Formula & System & Functional & Remark & Result \\
\hline
Cl(0.5 ML, fourfold hollow)/Cu(100) in a c(2×2) structure & reaction RuO4 → RuO3(Cl)* + O* (insertion of its Ru=O into the surface's bond to Cl, with what it took from the surface in brackets, in which further bonds part too), surface cell area 1.01 nm² & rev-vdW-DF2//r²SCAN+rVV10 & not checked against measurements; other bonds change too & energy change of reaction from isolated reactants to adsorbed products -0.02 eV \\
TiN(111) covered by a complete O layer continuing the N sublattice, with H on one third of the O atoms & reaction O-H* + Ru(dmbd)(CO)3 → O-Ru(CO)3(dmbd·H)* (Ru(dmbd)(CO)3 = tricarbonyl(2,3-dimethylbutadiene)ruthenium), surface cell area 0.93 nm² & RPBE//r²SCAN+rVV10 & not checked against measurements & energy change of reaction from isolated reactants to adsorbed products 1.83 eV \\
disordered RuO$_{2}$ layer on Ru(0001), with 3.8 OH per nm² (a model of ruthenium's native oxide) & reaction C4H9S* + H2 → BuSH + H* at a full inhibitor layer of butanethiol (bound by BuSH + OH* → C4H9S* + H2O; 3.8 per nm²), surface cell area 1.57 nm² & RPBE//r²SCAN+rVV10 & r2SCAN+rVV10 missed its lab check on layers' densities and losses; its electronic state is in doubt; one patch of a glass that a learned potential made & E(separated products) − E(separated reactants), with the surface annealed -0.32 eV \\
GaN(0001) with 75% of the surface Ga atoms bearing OH and 25% bearing H$_{2}$O & reaction O-H* + MoO2Cl2 → O-MoO2Cl* + HCl, surface cell area 1.05 nm² & r²SCAN+rVV10 & not checked against measurements; other bonds change too; the polar slab has an unscreened field; the slab has a lower form & energy change of reaction from isolated reactants to adsorbed products -0.80 eV; energy of the separated products relative to the separated reactants -0.38 eV; byproduct desorption energy, E$_{des}$ 0.42 eV \\
a-Si$_{3}$N$_{4}$ with 4.3 NH$_{2}$/nm² and 4.3 NH/nm² & reaction N-H* + Ru(tmm)(CO)3 → N-Ru(CO)3(tmm·H)* (Ru(tmm)(CO)3 = tricarbonyl(trimethylenemethane)ruthenium) at a full inhibitor layer of 1,2-ethanedithiol (bound by ethanedithiol + NH2* → C2H5S2* + NH3; 3.4 per nm²), surface cell area 1.16 nm² & ωB97M-V//r²SCAN+rVV10 & not checked against measurements; its edge-sharing tetrahedra may be unusually reactive; one patch of a glass that a learned potential made; the reference layer relaxed to a lower form; the slab has a lower form & energy change of reaction from isolated reactants to adsorbed products 1.21 eV \\
W(110) (clean surface) & reaction WF6 → WF5* + F* at a full inhibitor layer of aniline (bound by aniline → C6H6N* + ½ H2; 2.7 per nm²), surface cell area 1.48 nm² & optB88-vdW//r²SCAN+rVV10 & not checked against measurements; the inhibitors move aside, over an unknown barrier & energy change of reaction from isolated reactants to adsorbed products -0.90 eV \\
Co(0001) (clean surface) & reaction C4H7O* + H2O → butanal + OH* at a full inhibitor layer of butanal (bound by butanal → C4H7O* + ½ H2; 6.1 per nm²), surface cell area 1.47 nm² & RPBE//r²SCAN+rVV10 & r2SCAN+rVV10 missed its lab check on layers' densities and losses & energy change of reaction from isolated reactants to adsorbed products 1.74 eV; E(separated products) − E(separated reactants), with the surface annealed -0.93 eV \\
ruthenium (0001) with 100% of its fcc hollows filled by adsorbed H & reaction Ru(tmm)(CO)3 → C7H5O3Ru* + H* (by C-H scission; Ru(tmm)(CO)3 = tricarbonyl(trimethylenemethane)ruthenium), surface cell area 1.01 nm² & rev-vdW-DF2//r²SCAN+rVV10 & not checked against measurements & energy change of reaction from isolated reactants to adsorbed products 1.32 eV \\
Si0.5Ge0.5(100)-(2×1), with one H on each dimer atom & reaction Ge-H* + Si3H8 → Ge-SiH(SiH3)2* + H2, 1.22 nm² cell & r²SCAN+rVV10 & not checked against measurements; one random arrangement of the alloy & energy change of reaction from isolated reactants to adsorbed products -0.66 eV; energy of the separated products relative to the separated reactants -0.60 eV; byproduct desorption energy, E$_{des}$ 0.06 eV \\
Cl-terminated α-cristobalite SiO$_{2}$(101) (4.9 Cl/nm²) & reaction Cl* + MoOCl4 → MoOCl5* (bound by one of its O in the place of that Cl), surface cell area 1.63 nm² & r²SCAN+rVV10 & not checked against measurements & energy change of reaction from isolated reactants to adsorbed products -0.19 eV \\
rutile SnO$_{2}$(110) terminated by 4.7 terminal and 4.7 bridging OH groups per nm² & reaction O-[C3H9Si]* + HfCl4 → O-HfCl3* + [C3H9Si]Cl at a full inhibitor layer of (dimethylamino)trimethylsilane (bound by SiMe3(NMe2) + H* → SiC3H9* + C2H7N; 2.3 per nm²), surface cell area 1.29 nm² & r²SCAN+rVV10 & not checked against measurements; sensitive to the slab's thickness & energy change of reaction from isolated reactants to adsorbed products -0.23 eV; energy of the separated products relative to the separated reactants -0.25 eV \\
amorphous HfO$_{2}$ with 6.7 OH per 100 Å² of surface & reaction [C6H5FN]* + HfCl4 → Cl* + [C6H5FN]HfCl3 at a full inhibitor layer of FC6H4NH2 (bound by FC6H4NH2 + OH* → C6H5NF* + H2O; 3.3 per nm²), surface cell area 1.19 nm² & rev-vdW-DF2//r²SCAN+rVV10 & not checked against measurements; one patch of a glass that a learned potential made & energy of the separated products relative to the separated reactants 0.02 eV \\